We ran r²SCAN on an O atom (bonded to 1 In and 2 Zn; 3.02 Å from the defect) at an O vacancy holding two H (charge +2; as one H on metal and a hydroxyl; the missing O was bonded to 2 Ga and 1 Zn; nearest metals Ga at 1.8 Å, Zn at 2.0 Å, Ga at 2.7 Å, Zn at 3.1 Å and Zn at 3.6 Å) in InGaZnO₄ (amorphous, low density, 5.24 g/cm³) (remark: such values missed their lab check; a learned potential made the glass) and found that its ¹⁷O QCC (C_Q) is 4.70 MHz and its quadrupolar asymmetry is 0.24.